Simulation summary

According to r2SCAN ΔSCF on r2SCAN+rVV10 geometries, a surface Co atom (bonded to 6 Si, and to O and W of the adsorbate; 0.5 Å below the adsorbate-free surface's top heavy atom) beside reacted WOCl4 (split into Cl2OW (on Co and Si), Cl (on Si) and Cl (on Co and Si)) on bare CoSi2(111), ending in a Si-Co-Si trilayer (coverage 0.91 per nm²) (remark: its lab check passed, but had no case like this; its calibration, in a metal, may not carry over; other products may be lower) has a core-level Co 2p3/2 binding energy (from the Fermi level, calibrated to one measured line) of 778.34 eV.
According to RPBE ΔSCF on r2SCAN+rVV10 geometries, a surface Co atom (bonded to 9 Co, and to Ga of the adsorbate; 0.2 Å above the adsorbate-free surface's top heavy atom; one of 3 alike) beside intact adsorbed GaEt3 on uncovered (0001) face of cobalt (adsorbed at an areal density of 1.19/nm²) (remark: its lab check passed, but had no case like this; its calibration, in a metal, may not carry over; at best metastable, as a reacted form is lower; about the mean of a spin-split line) has a core-level Co 2p3/2 binding energy (from the Fermi level, calibrated to one measured line) of 778.13 eV.
According to PBEsol ΔSCF on r2SCAN+rVV10 geometries, a Co atom (in C11H10Co2O5; bonded to 5 C, and to Cu of the surface) of the adsorbed product of the step CCTBA → CO* + C11H10Co2O5* (CCTBA dissociates at its Co-C bond) on uncovered (111) face of copper (adsorbed at an areal density of 1.14/nm²) (remark: its lab check passed, but had no case like this; its calibration, in a metal, may not carry over; the product may have lower forms; less sure for a transition metal in a compound) has a core-level Co 2p3/2 binding energy (from the Fermi level, calibrated to one measured line) of 779.59 eV.